Task: estimate the r2SCAN meta-GGA result for Mg₆AgGa (I4/mmm, no. 139).
Answer: average Bader charge of Mg 0.65 e, average Bader charge of Ag -1.99 e and average Bader charge of Ga -1.93 e

Q: What does r2SCAN+rVV10 give for KHPo (Pm)?
A: The plasma energy ħω_p is 4.07 eV, the RMS Fermi velocity is 7.17 ×10⁵ m/s, the product of resistivity and mean free path is 33.7 ×10⁻¹⁶ Ω m², the lowest Drude plasma frequency is 0.70 eV, the Drude plasma energy (maximum over directions) is 6.97 eV and the resistivity scaling figure of merit ρλ for the best axis is 13.0 ×10⁻¹⁶ Ω m².

Q: What does r2SCAN meta-GGA give for Sr₃Pt₇Al₂ (R3̄m, no. 166)?
A: The density of electronic states at εF is 0.39 per eV per atom.

Task: estimate the r2SCAN+rVV10 result for ScIBr (P21/m).
Answer: unsigned on-site spin magnetic moment (Sc, w/ SOC) 0.57 μ_B

Task: estimate the r2SCAN meta-GGA result for ScP₃O₉ (scandium metaphosphate) (Cc, no. 9).
Answer: calculated energy gap 5.86 eV

Q: What does r2SCAN meta-GGA give for SrScPt₂Ga (I4̄m2, no. 119)?
A: The dNN(Pt–Ga) is 2.66 Å, the dNN(Sc–Pt) is 2.66 Å and the dNN(Sr–Pt) is 3.28 Å.

Task: estimate the r2SCAN meta-GGA result for the 193Ir Mössbauer spectrum of BaIrCuGa (R3m).
Answer: Ir isomer shift relative to Ir metal 0.70 mm/s

Task: estimate the r2SCAN meta-GGA result for La2Ni2Ga3Sn (Cmmm).
Answer: density of states at the Fermi level with spin-orbit coupling 0.58 per eV per atom

Q: What does r2SCAN+U give for Li₄Ni₃Ti₃Sn₂O₁₆ (P1, no. 1)?
A: The net spin moment is 0.14 Bohr magnetons per atom.

Q: What does r2SCAN meta-GGA give for LaMnFeC₂ (I4̄m2, no. 119)?
A: The optical absorption per unit volume of a small spherical particle in water between 400 and 700 nm is 18 μm²/μm³ and the optical absorption per unit volume of a small spherical particle in water between 700 and 1350 nm is 5.7 μm²/μm³.

Q: What does r2SCAN+U+rVV10 give for MnIBr₂ (Cm, no. 8)?
A: The magnetic polarization J is 0.39 T and the Fermi-level spin polarization is 100 %.

Q: What does r2SCAN meta-GGA give for HfZrTa₄ (F4̄3m, no. 216)?
A: The unsigned on-site spin magnetic moment (Hf, w/ SOC) is 0.20 μ_B, the unsigned on-site spin magnetic moment (Zr, w/ SOC) is 0.28 μ_B and the net spin moment with SOC is 1.59 μB per formula unit.

Q: What does r2SCAN meta-GGA give for AlRuF₆ (R3̄, no. 148)?
A: The net spin moment is 0.12 Bohr magnetons per atom.

Q: What does r2SCAN meta-GGA give for KCuSe (P63/mmc)?
A: The rigidity modulus is 25.4 GPa, the Young's modulus is 62.8 GPa, the transverse contraction ratio is 0.24, the ρ_calc is 4.18 g/cm³, the bulk modulus B is 36.2 GPa and the AU is 0.85.

Q: What does r2SCAN shifted to the HSE06 gap give for Y₂MgSe₄ (I4̄2d, no. 122)?
A: The RI at 589 nm (polarization ⊥ c) is 2.58 and the refractive index nc at 589 nm is 2.62.

Task: estimate the r2SCAN meta-GGA result for Ca₂PdAu (P4/mmm, no. 123).
Answer: average Bader volume of Ca 13.7 Å³, average Bader volume of Pd 30.4 Å³ and average Bader volume of Au 32.4 Å³